First-principles data

Calculations on TaTiC2 in P4/mmm, no. 123 with PBEsol+DMFT yield a maximum long-time d-shell magnetic moment in the paramagnetic phase of 0.043 μB, a largest instantaneous d-electron local moment of 1.500 μB and a m*/m_band of 1.041. Calculations on 2H-tungsten(IV) telluride in P63/mmc, no. 194 (+0.8% axial strain in the [0001] direction) with LDA yield an energy relative to the unstrained structure of 0.230 meV/atom and a σ_uniaxial (tensile > 0) of 0.381 GPa. Calculations on SnGe5Se5Te in P3m1, no. 156 with LDA+SOC yield a volume per atom of 22.9 Å³ per atom. Calculations on Rb2KTlI4 in P2/m, no. 10 with PBEsol (remark: without LO-TO splitting) yield a highest optical phonon frequency at Γ of 108 cm^-1. Calculations on Zr2MoAu in Fm-3m, no. 225 with EAM (force field) yield a GH of 24.53 GPa, an E_Hill of 69.86 GPa, a single-crystal elastic constant C11 of 155.7 GPa, a single-crystal elastic constant C12 of 151.5 GPa, a single-crystal elastic constant C44 of 71.96 GPa and a VRH Poisson's ratio of 0.424. Calculations on BaZnAl3 in I4mm with PBEsol yield a single-crystal elastic constant C33 of 90.56 GPa, a single-crystal elastic constant C44 of 55.54 GPa, a VRH Poisson's ratio of 0.209, a longitudinal acoustic velocity (polycrystalline average) of 5.118 km s⁻¹, a S-wave velocity of the polycrystalline material of 3.103 km s⁻¹ and a θD^el of 364.4 K. Calculations on MnFe2Pt in I4/mmm (on the lattice of MnFe2Ni) with OFR2 (remark: doubtful) yield a net magnetic moment μ of 0.49 μB per atom. Calculations on NbPd2 in Immm, no. 71 (pressure: 2 GPa) with HSE06 yield a calculated bandgap energy of 0.00 eV. Calculations on B3 aluminum monophosphide with PET-MAD-S 1.6 (machine-learned potential) yield a volume per atom of 20.5 Å³ per atom. With r²SCAN+SOC, we obtain for KTlI2 in R3m (+1.5% uniaxial strain along [11-20]) a calculated smallest valence-to-conduction band gap at the same k-point of 2.956 eV. Calculations on Ba2CuO2F2 in I4/mmm (+1.8% shear strain between [110] and [001]) with TM yield a density of states within about 0.2 eV of the Fermi energy of 0.107 states/eV per atom. Calculations on CsPdBr3 in C2/m, no. 12 (+3% equibiaxial strain in (100)) with r²SCAN+D3(BJ)-ATM (remark: without LO-TO splitting) yield a highest optical phonon frequency at Γ of 258 cm^-1. With r2SCAN, we obtain for stannite-type Cu2CdGeTe4 (pressure: 1 GPa) a unit cell dimension a of 6.145 Å, a cell parameter along the c axis of 11.92 Å, a mass density of 6.070 g/cm³, a mean NN distance of 2.597 Å, a shortest Cd–X distance (X in the first shell) of 2.822 Å and a longest Cd bond length in the first coordination shell of 2.822 Å. Experiment gives Cu2CdGeTe4 (tetragonal, I-42m) at ambient pressure a = 6.114 Å (XRD) and a density of 6.05 g/cm³. Calculations on SnCd2Zn3Te6 in P3m1, no. 156 with PBEsol (remark: without LO-TO splitting) yield a highest optical phonon frequency at Γ of 182 cm^-1. Calculations on Cu2In in Cmcm, no. 63 with SOGGA11 (remark: doubtful) yield a total-energy difference E − E_Fd-3m of 29.78 meV/atom. With PBEsol, we obtain for orthorhombic bismuth metasilicate in Cmc21, no. 36 (-1.5% biaxial strain in (100), no Poisson relaxation) a calculated bandgap energy of 2.80 eV. Calculations on MgIn2SnO6 in R3 (+1% uniaxial strain along [1-100], other dimensions held) with r2SCAN yield an energy relative to the unstrained structure of 1.086 meV/atom and a σ_uniaxial (tensile > 0) of 2.886 GPa. With PBEsol, we obtain for Mg3Sc4Ru in P4/mmm, no. 123 a ΔHf of -0.20 eV atom⁻¹. Calculations on SrAgO2 in P4/mmm, no. 123 with r2SCAN yield a single-crystal elastic constant C13 of 28.85 GPa, a single-crystal elastic constant C33 of 141.2 GPa, a single-crystal elastic constant C44 of 27.20 GPa, a VRH Poisson's ratio of 0.287, a longitudinal acoustic velocity (polycrystalline average) of 5.247 km s⁻¹ and a S-wave velocity of the polycrystalline material of 2.866 km s⁻¹. With rVV10, we obtain for ordered AuBr0.5I0.5 in P42cm, no. 101 a volume per atom of 30.5 Å³ per atom. Calculations on Sc2InYN4 in P2/m, no. 10 with r2SCAN yield a ΔHf of -1.56 eV atom⁻¹. Calculations on dimercury difluoride (HgF) in I4/mmm, no. 139 (pressure: 4 GPa) with LDA (remark: doubtful: it relaxed to a cell whose proportions differ from the given one's by over 8%; without LO-TO splitting) yield a highest optical phonon frequency at Γ of 340 cm^-1. With PBEsol, we obtain for Ca4Po3Te in Pm-3m a birefringence Δn (ne − no) of 0.000. With LDA, we obtain for BaAu2ZnGa in I-4m2, no. 119 a calculated bandgap energy of 0.00 eV.